Computed values

[HSE06+D3(BJ)] triclinic BiSb5Se6Te3 (P1, triclinic), neutral vacancy on the Sb sublattice (site 1 of 5), 30-atom cell, from the pure elements (remark: doubtful: it includes the strain energy of another functional's geometry): formation enthalpy = 2.45 eV